Crystal, Symmetry, System, Theory, Result
Al3VZr2, "R-3m, rhombohedral", "neutral vanadium-on-aluminum antisite defect, 24 atoms per supercell", PBEsol, density of states within about 0.4 eV of the Fermi level 0.930 states/eV per atom
AsCaCu, "I41md, tetragonal", "Cu_As×, 30 atoms per supercell", r2SCAN, density of states within about 0.4 eV of the Fermi level 0.293 states/eV per atom
delta-Al3Ni2, -, "Fe_Al (11-fold site), sublattice concentration 1/18", LDA, density of states within about 0.4 eV of the Fermi level 0.376 states/eV per atom; spin polarisation near the Fermi level -12.21 %; net spin moment of the cell 3.205 μB; largest spin moment on one atom 2.779 μB
CV2, P-3m1, "P substituting for C, 1 in 9", r2SCAN, density of states within about 0.4 eV of the Fermi level 0.575 states/eV per atom